Computed values

At the rev-vdW-DF2 level, the decomposition of SiH₃Cl* to SiH₂Cl* + H* over silicon-terminated NbSi₂(101̄2) with preadsorbed iodine (5.2 atoms/nm²) (periodic surface cell of 1.53 square nanometres) (remark: this method missed its lab check on clean surfaces' barriers; the saddle has no imaginary mode on a rigid slab; the layer rearranges into a higher form than its reference, and a lower one may exist; getting through the layer probably has a higher barrier; it binds differently on the clean surface) shows a transition-state destabilisation relative to the clean surface, both energies referenced to the gas (positive = less stable) of 0.66 eV.

At the rev-vdW-DF2 level, the dissociation of adsorbed HCOOH into adsorbed CHOH and O on Mo(110) at an EtCp precoverage of 2.3 nm⁻² (periodic surface cell of 1.75 square nanometres) (remark: this method missed its lab check on clean surfaces' barriers; the clean surface's cell may differ in width) shows a transition-state destabilisation relative to the clean surface, both energies referenced to the gas (positive = less stable) of 0.46 eV.

At the rev-vdW-DF2 level, Ir(hfac)(CO)₂* → Ir(hfac)(CO)* + CO* on Ir(211) + 2.2 B/nm² (1.82 nm² cell, hfac: hexafluoroacetylacetonate) (remark: this method missed its lab check on clean surfaces' barriers; it binds differently on the clean surface) shows a transition-state destabilisation relative to the clean surface, both energies referenced to the gas (positive = less stable) of 1.06 eV.

According to rev-vdW-DF2, the reaction Co(CO)3(NO)* → Co(CO)3* + NO* on Si-terminated CoSi2(111) precovered with 8.1 Cl per nm² (1.12 nm² cell) (remark: this method missed its lab check on clean surfaces' barriers; the surface itself rearranges; the clean surface's value is doubtful; only an estimate, as no saddle converged) has a transition-state destabilisation relative to the clean surface, both energies referenced to the gas (positive = less stable) of 2.14 eV.

According to rev-vdW-DF2, Si₃H₈* → SiH₃SiH₂* + SiH₃* on C54-TiSi₂(111) (Si-terminated) with 1.7 C₆H₆/nm² preadsorbed (periodic surface cell of 1.82 square nanometres) (remark: this method missed its lab check on clean surfaces' barriers; it binds differently on the clean surface; the clean surface's cell may differ in width) has a transition-state destabilisation relative to the clean surface, both energies referenced to the gas (positive = less stable) of 0.46 eV.

According to r2SCAN+rVV10//rev-vdW-DF2, the reaction AlH3(N(CH3)3)* → AlH3* + N(CH3)3* on Al/Ni-terminated NiAl(110) precovered with 2.1 PF3 per nm² (periodic surface cell of 0.94 square nanometres) (remark: the same calculation in rev-vdW-DF2 missed its lab check on clean surfaces' barriers; only an estimate, as no saddle converged; the clean surface's value is doubtful) has a transition-state destabilisation relative to the clean surface, both energies referenced to the gas (positive = less stable) of -0.12 eV.

According to optB88-vdW//rev-vdW-DF2, the reaction Ru(acac)2(CO)2* → Ru(CH3C(O)CHC(CH2)O)(acac)(CO)2* + H* on Ru(10-15) precovered with 1.2 acac per nm² (1.69 nm² cell, acac: acetylacetonate) (remark: the same calculation in rev-vdW-DF2 missed its lab check on clean surfaces' barriers; it binds differently on the clean surface) has a transition-state destabilisation relative to the clean surface, both energies referenced to the gas (positive = less stable) of 0.27 eV.

According to r2SCAN+rVV10//rev-vdW-DF2, the reaction HI* → H* + I* on Ni-terminated δ-Ni2Si(100) (axes b < a < c) precovered with 6.7 I per nm² (1.05 nm² cell) (remark: the same calculation in rev-vdW-DF2 missed its lab check on clean surfaces' barriers; the barrier may be too high, as the path starts above the reactants' lowest state; the saddle is mainly another motion than the bond's breaking; the clean surface's value is doubtful) has a transition-state destabilisation relative to the clean surface, both energies referenced to the gas (positive = less stable) of 0.48 eV.

According to optB88-vdW//rev-vdW-DF2, the dissociation of adsorbed HCHO into adsorbed CH₂ and O on Rh(111) at an EtCp precoverage of 1.9 nm⁻² (periodic surface cell of 1.57 square nanometres) (remark: the same calculation in rev-vdW-DF2 missed its lab check on clean surfaces' barriers; the clean surface's cell may differ in width) has a transition-state destabilisation relative to the clean surface, both energies referenced to the gas (positive = less stable) of 0.00 eV.

According to optB88-vdW//rev-vdW-DF2, SiH₂I₂* dissociation to SiH₂I* + I* on the Co/Si termination of CoSi(100), EtCp-precovered at 1.9 nm⁻² (periodic surface cell of 1.56 square nanometres) (remark: the same calculation in rev-vdW-DF2 missed its lab check on clean surfaces' barriers; the barrier may be too low, as DFT didn't follow the whole path; the clean surface's cell may differ in width) has a transition-state destabilisation relative to the clean surface, both energies referenced to the gas (positive = less stable) of 0.62 eV.

At the optB88-vdW//rev-vdW-DF2 level, the reaction SiH4* + Br* → SiH3* + HBr* on Si-terminated tetragonal WSi2(112) precovered with 6.4 Br per nm² (1.24 nm² cell) (remark: the same calculation in rev-vdW-DF2 missed its lab check on clean surfaces' barriers; the layer has a lower arrangement that the search missed; the barrier may be too high, as the path starts above the reactants' lowest state; the surface itself rearranges; the layer rearranges into a higher form than its reference, and a lower one may exist) shows a transition-state destabilisation relative to the clean surface, both energies referenced to the gas (positive = less stable) of 1.50 eV.

According to rev-vdW-DF2, the reaction TaI* → Ta* + I* on Al-terminated Al3Ta(110) precovered with 9.3 C per nm² (1.4 nm² cell) (remark: this method missed its lab check on clean surfaces' barriers; the layer has a lower arrangement that the search missed; the surface itself rearranges; counts from the reactant's rearranged layer; the search may have missed a lower arrangement of the layer; may include a further rebuilding of the surface) has a transition-state destabilisation relative to the clean surface, both energies referenced to the gas (positive = less stable) of -2.46 eV.